Computed values

## YCu3Ga2 (space group P6_3/mmc), substitutional germanium impurity at the gallium site, 1 of 12 replaced
SG4 results
near-Fermi-level density of states (DOS, window half-width ≈ 0.4 eV): 0.428 states/eV per atom

## MgCdRh8Zn4Ge2 (space group I4/mmm)
BEEF-vdW results
near-Fermi-level density of states (DOS, window half-width ≈ 0.4 eV): 0.352 states/eV per atom

## D022 VPd3, substitutional titanium impurity at the vanadium site, 1 of 8 replaced
r²SCAN+D3(BJ)-ATM results
near-Fermi-level density of states (DOS, window half-width ≈ 0.4 eV): 0.827 states/eV per atom
degree of spin polarisation around EF: 32.30 %
maximum local spin moment: 1.507 μB

## NiAs-type aluminum arsenide (space group P6_3/mmc)
DFT-HSE06 results
near-Fermi-level density of states (DOS, window half-width ≈ 0.4 eV): 0.157 states/eV per atom